Simulation summary

α-cristobalite SiO2(101) with 4.9 single silanols per nm², reaction Ge-O-H* + AlMe3 → Ge-O-AlMe2* + CH4 (next cycle's ligand exchange; following O-H* + GeCl4 → O-GeCl3* + HCl and then O-GeCl3* + H2O → O-GeCl2(OH)* + HCl and then O-GeCl2(OH)* + H2O → O-GeCl(OH)2* + HCl and then O-GeCl(OH)2* + H2O → O-Ge(OH)3* + HCl; the grafted Ge is bonded to one O of the surface), 1.63 nm² cell by transition-state theory on HSE06-D3(BJ)//r2SCAN+rVV10 with a ωB97M-V cluster correction (remark: r2SCAN+rVV10 missed its lab check on barriers) -> log10 of the pseudo-first-order rate constant (s⁻¹) for reaction of a free site with the gas at 1 Torr and 400 °C 4.4, log10 of the rate constant (s⁻¹) for reaction from the adsorbed state at 100 °C 5.7, log10 of the rate constant (s⁻¹) for reaction from the adsorbed state at 200 °C 7.3, log10 of the rate constant (s⁻¹) for reaction from the adsorbed state at 300 °C 8.3, log10 of the rate constant (s⁻¹) for reaction from the adsorbed state at 400 °C 9.0
HF adsorbed on Ru/Si-terminated CsCl-type RuSi(110) precovered with 12.3 F per nm², 0.97 nm² cell by r2SCAN+rVV10//rev-vdW-DF2 (remark: the same calculation in rev-vdW-DF2 missed its lab check on clean surfaces; the surface itself rearranges; the layer rearranges into a lower form than its reference; the layer has a lower arrangement that the search missed; may include a further rebuilding of the surface) -> adsorption energy ΔE_ads (exothermic negative) -0.43 eV, change in adsorption energy relative to the clean surface (positive = weaker binding) -0.23 eV
HfO2 in the orthorhombic Pbcn structure with 6.25% Y and 6.25% V substitution on the cation sublattice, stress-free, one quasi-random Hf28Y2V2O64 cell by r2SCAN+rVV10 -> mean qB(Y) 2.26 e, mean qB(Hf) 2.73 e, mean qB(V) 2.38 e, mean qB(O) -1.34 e
amorphous In-Ga oxide (In:Ga = 2:1), O atom (neighbours In at 2.15 Å (which has 5 O), In at 2.21 Å (5 O), In at 2.22 Å (5 O), In at 2.38 Å (6 O); 2.33 Å from the defect) at an O vacancy (charge 0; the missing O was bonded to 2 In and 1 Ga; nearest metals Ga at 1.6 Å, In at 2.0 Å, In at 2.6 Å, In at 3.1 Å and In at 3.4 Å), 1 eV broadening, energy scale calibrated to ZnO's measured peak by r2SCAN with half a core hole (remark: not checked against measurements; a learned potential made the glass) -> X-ray absorption cross-section σ at O K-edge peak 1 of 2 1.55 Mb, absolute height of the 2nd of 2 peaks in the oxygen K-edge absorption spectrum 0.71 Mb